First-principles data

- krutaite (copper diselenide): r2SCAN shear modulus 29 GPa, Young's modulus 77 GPa
- Os₃CoTa₃TiSb₄ (space group R3m): r2SCAN shear modulus 82 GPa, Young's modulus 215 GPa
- HfCdS₃ (space group R3̄): r2SCAN shear modulus 21 GPa, Young's modulus 59 GPa
- ordered PtTe₀.₅Se₀.₅ (space group R3m): r2SCAN shear modulus 25 GPa, Young's modulus 66 GPa
- Na14Cu7Ti5Sn2O28 (space group C2/m): r2SCAN+U shear modulus 66 GPa, Young's modulus 165 GPa
- ordered Hf₂Ni₂GaSb₀.₅As₀.₅ (space group Pm): r2SCAN shear modulus 71 GPa, Young's modulus 185 GPa
- ZrRu₂Ge (space group Fm3̄m): r2SCAN shear modulus 106 GPa, Young's modulus 275 GPa
- ordered Cd₀.₃₇₅Zn₀.₆₂₅Br₂ (space group C2): r2SCAN+rVV10 shear modulus 7 GPa, Young's modulus 17 GPa
- As₂TeSe₂ (space group R3̄m): r2SCAN+D4 shear modulus 23 GPa, Young's modulus 58 GPa
- ZrO₄Se (space group Pnma): r2SCAN shear modulus 36 GPa, Young's modulus 90 GPa
- MgAlAsSe (space group Pmn21): r2SCAN+rVV10 shear modulus 27 GPa, Young's modulus 71 GPa
- Sn₂GeO₆ (space group P4₂/mnm): r2SCAN shear modulus 111 GPa, Young's modulus 285 GPa
- BiBa₂F₂ (space group I4/mmm): r2SCAN+rVV10 shear modulus 18 GPa, Young's modulus 48 GPa
- Cd2Re2O7 (space group Fd-3m): r2SCAN shear modulus 90 GPa, Young's modulus 230 GPa
- Ta₁₆B₁₅ (space group C2): r2SCAN shear modulus 203 GPa, Young's modulus 495 GPa
- Ca3Co4Ge4 (space group I-43m): r2SCAN shear modulus 47 GPa, Young's modulus 119 GPa